Calculations on Ru2CoNiPt4 [R-3m, no. 166] with SevenNet-0 (machine-learned potential) (remark: without LO-TO splitting) yield a highest Γ-point phonon frequency of 181 cm^-1.
Calculations on SnZnTe2 [R-3m, no. 166] with PET-OMAD-S (machine-learned potential) yield an elastic constant C44 of 23.57 GPa.
Calculations on Hf2ZrNbO8 [P-4m2] with r²SCAN (remark: doubtful: the average over energy may be far from the value at the Fermi level itself, and can even change the other way) yield a near-Fermi-level density of states (DOS, window half-width ≈ 0.4 eV) of 0.259 states/eV per atom.
Calculations on ordered Sc0.5Ga0.5N [R-3m, no. 166] (on the lattice of ScInN2) with PBE yield a minimum optical phonon frequency ω_min at the Γ point (imaginary modes negative) of -90.85 cm^-1 and a mean high-frequency relative permittivity of 10.48.